Simulation summary

Nb5Ta3 (Im-3m) by SOGGA -> formation energy 0.0 eV atom⁻¹
Hf2SSe3 (Pmn21), sheet, 1 layer by r2SCAN+D3(BJ) -> formation energy -1.6 eV atom⁻¹
NiAuSn6 (R-3) by r2SCAN meta-GGA -> formation energy 0.0 eV atom⁻¹
RuLa (P63/mmc) by r2SCAN meta-GGA -> formation energy -0.2 eV atom⁻¹
Cd4Rb2Cs2SbAs3 (I4mm) by PBEsol+D3(BJ) (remark: doubtful: it includes the strain energy of another functional's geometry) -> formation energy -0.4 eV atom⁻¹
Pt4MoW (P4/mmm) by r2SCAN+SOC (remark: doubtful: it includes the strain energy of another functional's geometry) -> formation energy -0.3 eV atom⁻¹
Bi3Sr8SbO2 (Amm2) by r2SCAN+D4 (remark: doubtful: it includes the strain energy of another functional's geometry) -> formation energy -1.8 eV atom⁻¹
CuBaAs (P213) by DFT (PBEsol) -> formation energy -0.7 eV atom⁻¹
Pt2NiIn4 (R-3m) by BEEF-vdW (remark: doubtful: it includes the strain energy of another functional's geometry) -> formation energy -0.3 eV atom⁻¹
GaCu2Y2 (C2/c) by r2SCAN+rVV10 -> formation energy -0.4 eV atom⁻¹
AlNiCoZrY (Pmm2) by DFT (PBEsol) -> formation energy -0.5 eV atom⁻¹
AlGa2Co3 (P4/mmm) by r2SCAN+rVV10 (remark: doubtful: it includes the strain energy of another functional's geometry) -> formation energy -0.3 eV atom⁻¹
Pt6CoFeMn8 (Fmmm) by PET-OMat-S (machine-learned potential) (remark: not the ground state) -> formation energy -0.2 eV atom⁻¹
NiSb2 (Pa-3) by r2SCAN+rVV10 -> formation energy -0.2 eV atom⁻¹ [measured: NiSb2 (ε, Pnnm): formation enthalpy = -74.1 kJ/mol]
Al4RhCoIr (Amm2) by SCAN (remark: doubtful: it includes the strain energy of another functional's geometry) -> formation energy -0.9 eV atom⁻¹
CuPSe (Pnma) by r2SCAN meta-GGA -> formation energy -0.2 eV atom⁻¹